[r2SCAN] ordered Mn2In0.5Al0.5 (Cmmm, orthorhombic): minimum optical phonon frequency ω_min at the Γ point (imaginary modes negative) = 163.7 cm-1